compound & space group & case & theory & result \\
\hline
(10-11)-oriented rhombohedral Sn4AuNi2 surface & R-3m & d_slab = 10.9 Å & HSE & calculated band gap 0.00 eV \\
tetragonal GeScGaTe4 & I-4 & - & vdW-DF-cx & hole mass (harmonic mean over directions) 0.664 m_e \\
monoclinic Al2PN & Cm & - & HSE06@PBE & calculated band gap 3.08 eV \\
rhombohedral Sc8CS4 & R-3m & zirconium-for-scandium substitution (4-fold site), doped with 12.5% zirconium & r²SCAN & lattice constant a 7.048 Å; lattice constant c 17.24 Å; mean distance from the doped site to its 4 nearest neighbours 2.544 Å; change in volume per atom -0.197 % \\